formula & space group & system & method & result \\
\hline
Zr2VCo3 & P63/mmc & - & GGA-PBEsol & B0 191 GPa \\
Cu11NiPt4 & No. 69 & neutral vacancy on the Cu sublattice (site 4 of 5), 32-site supercell, all Δμ = 0 relative to the elemental phases & SevenNet-0 (machine-learned potential) & formation energy E_f 1.00 eV \\